First-principles data

According to PBE, the (100) surface of In2O3 (space group C2/m) (19.3 Å film) has an EA of 5.63 eV. In the lab, In2O3 (Ia-3) shows an electron affinity of 4.5 eV. At the HSE06 level, rhombohedral hafnium titanium cobalt antimonide HfTiCo2Sb2 (space group No. 160) shows a theoretical minimum direct band gap of 1.693 eV. According to B3LYP, monoclinic SnSi2O6 (space group No. 5) has a theoretical max. energy gap near E_F of 5.466 eV and a theoretical electronic gap between occupied and empty levels of 5.466 eV. According to SevenNet-0 (machine-learned potential), a (010)-oriented orthorhombic titanium vanadium oxide TiVO4 surface (space group No. 65) (9.9 Å slab) has a surface energy per unit area of 0.49 J/m^2. At the PBEsol level, Si substituting for As (SiAs) (site 1 of 2) in orthorhombic Ga4As3Bi (space group No. 25) (doped with 16.7% silicon) (remark: doubtful) shows an average bond length at the dopant site (4 nearest neighbors) of 2.393 Å. At the revPBE level, Nb substituting for Ta in TaPbS2 (space group P63/mmc) (25% Nb) (remark: doubtful: differences from other cells or methods may come from unequal k-meshes, smearings or other settings) shows an electronic DOS in a window of about ±0.4 eV centered on the Fermi energy of 0.328 states/eV per atom. According to PBE+D3(BJ), a two-dimensional (2D) nanosheet of 2H β-gallium(II) selenide (3 ML) has an energy of cleavage of 0.30 J/m^2. According to PBE, a (001)-oriented monoclinic molybdenum tetraphosphide surface (space group No. 15) (8.1 Å slab) has an electronic DOS in a window of about ±0.2 eV centered on the Fermi energy of 0.370 states/eV per atom. At the revPBE level, the (001) surface of FeB-type HfSi (space group Pnma) (7.9 Å film) shows an electronic DOS in a window of about ±0.2 eV centered on the Fermi energy of 0.748 states/eV per atom. According to PBEsol, the (111) surface of L12 TaCo3 (space group Pm-3m) (8.3 Å film) has an electronic DOS in a window of about ±0.2 eV centered on the Fermi energy of 1.579 states/eV per atom. According to PBE, a (110)-oriented tetragonal Ni-Cu compound NiCu5 surface (space group No. 123) (7.1 Å slab) (remark: doubtful) has an electronic DOS in a window of about ±0.2 eV centered on the Fermi energy of 0.504 states/eV per atom. According to PBEsol, Rb substituting for Ca (RbCa) (site 1 of 2) in monoclinic Ca2ZnGe3H2 (space group No. 6) (1 in every 8 substituted) (remark: doubtful: it includes the strain energy of another functional's geometry) has a substitutional energy of 2.03 eV. At the PBE level, HfZrTiN3 (space group I4mm) shows a cell parameter a of 3.168 Å and a cell length c of 13.48 Å. At the PBE level, the (010) surface of HfTi2N3 (space group Immm) (6.5 Å film) shows an electronic DOS in a window of about ±0.2 eV centered on the Fermi energy of 0.385 states/eV per atom. According to PBE, a (010)-oriented orthorhombic yttrium thallium germanide YTlGe surface (space group No. 63) (10.3 Å slab) has a mean distance to the closest neighbouring atom of 2.950 Å, a slab thickness between the outermost nuclei of 8.236 Å and a smallest interatomic separation of 2.917 Å. According to HSE03, a neutral Ti vacancy defect (VTi) (site 1 of 2) in rhombohedral BST50 (space group No. 160) (40-site supercell) has a theoretical max. energy gap near E_F of 1.899 eV, a theoretical electronic gap between occupied and empty levels of 0.000 eV and a largest on-site spin moment of 0.443 Bohr magnetons. Experiment gives Ba0.5Sr0.5TiO3 (alloy, Pm-3m) an optical gap of 3.2 eV (film, spin-coated at 8000 rpm on Si(100), annealed 850 C, reflectance Tauc plot).